Calculated properties

Compound & Symmetry & System & Functional & Remark & Result \\
\hline
bct Sn & I4/mmm & (101) face, 12.8 Å thick film & HSE06 hybrid DFT & - & DOS near E$_F$ (about ±0.2 eV) 0.482 states/eV per atom \\
CoZrSi & Pnma & (010) face, 3.8 Å thick film & r2SCAN+rVV10 & - & DOS near E$_F$ (about ±0.2 eV) 1.012 states/eV per atom \\
Al$_5$Ni$_2$Co$_2$Ir & P4mm & (110) face, 6.1 Å thick film & r2SCAN meta-GGA & - & DOS near E$_F$ (about ±0.2 eV) 0.438 states/eV per atom; spin polarization near E$_F$ -1.72 %; highest spin moment of any atom 1.044 Bohr magnetons \\
InRh$_3$Mg$_2$ & Cmmm & (010) face, 13.2 Å thick film & r2SCAN meta-GGA & - & DOS near E$_F$ (about ±0.2 eV) 0.495 states/eV per atom \\
NiHfGe$_2$ & P4/nmm & (100) face, 7.6 Å thick film & HSE06 hybrid DFT & - & DOS near E$_F$ (about ±0.2 eV) 0.424 states/eV per atom \\
hcp Al & - & (10-11) face, 15.3 Å thick film & HSEsol & - & DOS near E$_F$ (about ±0.2 eV) 0.390 states/eV per atom \\
Au$_3$Zr$_2$Mg & - & (101) film, thickness ≈ 12 Å, indexed as {301} in the underlying tetragonal cell & HSE06 hybrid DFT & - & DOS near E$_F$ (about ±0.2 eV) 0.634 states/eV per atom \\
Cu$_4$Ni$_2$Y & - & (101) film, film thickness ~8 Å, plane indexed on the ordered lattice & HSE06 hybrid DFT & - & DOS near E$_F$ (about ±0.2 eV) 0.394 states/eV per atom \\
Cu$_4$NiIr & P4/mmm & (101) face, 10.1 Å thick film & DFT (PBEsol) & - & DOS near E$_F$ (about ±0.2 eV) 0.897 states/eV per atom \\
PbAgDy & P6$_3$mc & - & HSE12s & - & DOS near E$_F$ (about ±0.2 eV) 0.132 states/eV per atom; spin polarization near E$_F$ 34.41 %; highest spin moment of any atom 5.078 Bohr magnetons \\
SnZnRh$_4$Sc$_2$ & R-3m & (10-10) face, 3.8 Å thick film & HSE06 hybrid DFT & - & DOS near E$_F$ (about ±0.2 eV) 0.265 states/eV per atom \\
Mo$_2$Ti & P-3m1 & (10-10) face, 7.6 Å thick film & r2SCAN meta-GGA & - & DOS near E$_F$ (about ±0.2 eV) 0.900 states/eV per atom \\
IrMnSrP$_2$ & I-4m2 & - & r2SCAN meta-GGA & - & DOS near E$_F$ (about ±0.2 eV) 0.503 states/eV per atom \\
Ag$_4$PdCa$_5$ & P4/mmm & - & optB88-vdW & - & DOS near E$_F$ (about ±0.2 eV) 0.645 states/eV per atom \\
In$_2$La$_6$N & Fm-3m & (111) face, 17.5 Å thick film & r2SCAN+SOC & - & DOS near E$_F$ (about ±0.2 eV) 0.964 states/eV per atom \\
IrLi$_2$Cl$_6$ & R-3 & sheet, 2-layer slab & r2SCAN+rVV10 & - & DOS near E$_F$ (about ±0.2 eV) 0.464 states/eV per atom; spin polarization near E$_F$ -86.86 %; highest spin moment of any atom 0.572 Bohr magnetons \\
Y$_2$CaAs$_2$ & P4/mbm & - & v2-sregTM & - & DOS near E$_F$ (about ±0.2 eV) 0.276 states/eV per atom \\
ZrTe$_3$ & P2$_1$/m & sheet, 3-layer slab & DFT-LDA & - & DOS near E$_F$ (about ±0.2 eV) 0.303 states/eV per atom \\
CuNiO2 & C2/m & (100) surface, 12.1 Å film & r2SCAN+SOC & doubtful & DOS near E$_F$ (about ±0.2 eV) 0.213 states/eV per atom; highest spin moment of any atom 1.649 Bohr magnetons; magnitude of the largest atomic orbital magnetic moment 0.085 Bohr magnetons \\
Ta$_2$Se & P4/nmm & sheet, 2-layer slab & DFT-LDA & - & DOS near E$_F$ (about ±0.2 eV) 0.685 states/eV per atom \\
ZrV2Te6 & C2/m & sheet, 2 layers & optB88-vdW & doubtful: the cells may differ in a second way, such as a distortion that only some of them made, so their differences needn't come from the stated change & DOS near E$_F$ (about ±0.2 eV) 0.603 states/eV per atom; spin polarization near E$_F$ 67.30 %; highest spin moment of any atom 1.515 Bohr magnetons \\
Al$_2$Ni$_2$Y & I4/mmm & - & HSE06 hybrid DFT & - & DOS near E$_F$ (about ±0.2 eV) 0.664 states/eV per atom \\
HfTi2Al2 & P4/mbm & (100) surface, 7.4 Å film & mBEEF & - & DOS near E$_F$ (about ±0.2 eV) 1.109 states/eV per atom \\
GaPt$_2$SrGe & P4/nmm & (100) face, 6.5 Å thick film & r2SCAN+D3(BJ) & doubtful & DOS near E$_F$ (about ±0.2 eV) 0.378 states/eV per atom \\